Calculated properties

Ba1 Ca1 O1 Se1 in P4/mmm, no. 123, at 4.5 GPa | LDA | electron effective mass: 0.36 electron masses
Cs1 I2 Tl1 in P-3m1, no. 164 | PBEsol | electron effective mass: 0.36 electron masses
Ge5Si11 in Pm, -0.5% biaxial strain in the (001) plane | GFN1-xTB (tight binding) (remark: doubtful) | electron effective mass: 0.33 electron masses
In4 S3 Se1 in P1, no. 1, +0.75% biaxial strain in the (001) plane | PBEsol+D3 | electron effective mass: 0.28 electron masses
Al1 Ga1 In1 N3 in P3m1, no. 156 | PBEsol | electron effective mass: 0.13 electron masses
As1 Ga3 P2 in P3m1, no. 156, -0.8% biaxial strain in the (0001) plane | PBEsol | electron effective mass: 0.18 electron masses
anatase-type ZrO2 | PBEsol | electron effective mass: 0.61 electron masses
Cs2 O1 in R-3m, no. 166 | PBE | electron effective mass: 0.39 electron masses